compound  space group  system  theory  calculated smallest direct gap [eV]  experimental value
1T-SnSe$_{2}$  P-3m1, trigonal  under +4.5% shear between [11-20] and [1-100]  DD-r2SCANH  2.102  unstrained SnSe2 (CdI2 type (C6), P-3m1): smallest direct gap = 1.62 eV (direct transition, optical absorption)
KSeO$_{2}$F  P2$_{1}$/m, monoclinic  +0.8% [100] uniaxial strain  GW (G0W0@r2SCAN)  7.150  -
CdMg$_{3}$O$_{4}$  P-4m2, tetragonal  -  GW (G0W0@r2SCAN)  3.679  -
ZrS$_{2}$  R-3m, rhombohedral  biaxially strained by -1% in the (0001) plane  DFT (LDA)  1.484  -
Cd4SbAsCl2  I-4  -  v2-sregTM  0.792  -
RbAuSeTe$_{2}$  C2/c, monoclinic  -  DFT (LDA)  0.666  -
AuAlS2  P63/mmc  -  DFT (LDA)  1.755  -
Cs$_{2}$PdF$_{6}$  P-3m1, trigonal  -  DFT-HSE06  4.722  -